optB88-vdW//r2SCAN+rVV10 gives bis(cyclopentadienyl)dimethylhafnium adsorbed on a full inhibitor layer of aniline (bound by aniline → C6H6N* + ½ H2; 2.7 per nm²) on bare W(110) surface (1.48 nm² supercell) (remark: not checked against measurements; its electronic state is in doubt) a non-dissociative adsorption energy (negative if bound) of -0.96 eV.

transition-state theory on r2SCAN+rVV10 gives the reaction O-H* + HfCp(NMe2)3 → O-Hf(C5H5)(NMe2)2* + HNMe2 (HfCp(NMe2)3 = (cyclopentadienyl)tris(dimethylamido)hafnium) at a full inhibitor layer of 1,3-dimethylimidazol-2-ylidene (bound by IMe + H* → C5H9N2*; 0.8 per nm²) on amorphous HfO2 with 6.7 OH per nm² (1.19 nm² cell, gas at 10 Pa) (remark: not checked against measurements; from a constrained structure, not a true saddle; one patch of a glass that a learned potential made; the rate leaves out the wait in a deeper state, so may be far too fast; the top may be a constrained point on the way into the layer; with estimated vibrations) a log10 of the reverse rate constant in s⁻¹ at 250 °C of 0.2 and a log10 of the reactive sticking probability at 250 °C of -1.4.

transition-state theory on r2SCAN+rVV10 gives the reaction C8H20NSi* + H2O → SiMe2(nBu)(NMe2) + OH* at a full inhibitor layer of butyl(dimethylamino)dimethylsilane (bound by SiMe2(nBu)(NMe2) → SiC8H20N* + ½ H2; 1.3 per nm²) on bare Cu(111) surface (supercell area 1.48 nm², p_gas = 10 Pa) (remark: this method missed its lab check on layers' densities and losses) an Arrhenius activation energy at 250 °C, relative to the adsorbed state of 1.08 eV, a log10 of the prefactor of the reaction from the adsorbed state in s⁻¹ at 250 °C of 10.4, a log10 of the rate constant from the adsorbed state in s⁻¹ at 250 °C of 0.0, a log10 of the reverse rate constant in s⁻¹ at 250 °C of -1.3, an Arrhenius activation energy for desorption of the gaseous product at 250 °C of 1.13 eV and a log10 of the prefactor of desorption of the gaseous product in s⁻¹ at 250 °C of 18.5.

transition-state theory on optB88-vdW//r2SCAN+rVV10 gives the reaction Ru(acac)2(CO)2 → Ru(acac)2(CO)* + CO (Ru(acac)2(CO)2 = bis(acetylacetonato)dicarbonylruthenium) on O-terminated TiN(111) with 1 ML O on the sites of the next N layer and H on 1/3 of the O atoms (supercell area 1.62 nm², p_gas = 10 Pa) (remark: r2SCAN+rVV10 missed its lab check on sticking probabilities; the saddle may be that of another motion; with estimated vibrations) a log10 of the rate constant from the adsorbed state in s⁻¹ at 250 °C of -6.7.

rev-vdW-DF2//r2SCAN+rVV10 gives the reaction Ru(tmm)(CO)3 → Ru(tmm)(CO)2* + CO (Ru(tmm)(CO)3 = tricarbonyl(trimethylenemethane)ruthenium) at a full inhibitor layer of 1,3-diisopropylimidazol-2-ylidene (bound by IiPr + H* → C9H17N2*; 0.7 per nm²) on OH-terminated amorphous SiO₂ (4.1 OH nm⁻²) (1.45 nm² supercell) (remark: not checked against measurements; an unconfirmed saddle; one patch of a glass that a learned potential made; the slab has a lower form) a transition-state energy relative to the separated reactants of 1.13 eV, an activation barrier relative to the adsorbed state of 1.73 eV and a ΔETS = ETS(with inhibitor) − ETS(without inhibitor), best site on each surface of 0.04 eV.

rev-vdW-DF2//r2SCAN+rVV10 predicts that the reaction HfCp(NMe2)3 → C11H22HfN3* + H* (by C-H scission; HfCp(NMe2)3 = (cyclopentadienyl)tris(dimethylamido)hafnium) at a full inhibitor layer of 1-octanethiol (bound by OctSH → C8H17S* + ½ H2; 5.7 per nm²) on bare Ru(0001) (1.57 nm² cell) (remark: not checked against measurements; from a constrained structure, not a true saddle; the inhibitors move aside, over an unknown barrier) has a transition-state energy relative to the separated reactants of 7.87 eV, an activation barrier relative to the adsorbed state of 8.31 eV and a ΔETS = ETS(with inhibitor) − ETS(without inhibitor), best site on each surface of 10.20 eV.

optB88-vdW//r2SCAN+rVV10 gives the reaction MoF6 → MoF5* + F* at a full inhibitor layer of acetylacetone (enol) (bound by Hacac → C5H7O2* + ½ H2; 3.3 per nm²) on bare Mo(110) surface (1.54 nm² supercell) (remark: not checked against measurements; a product has no bond to the surface, and might desorb) an energy of the adsorbed products relative to the separated reactants of -1.38 eV.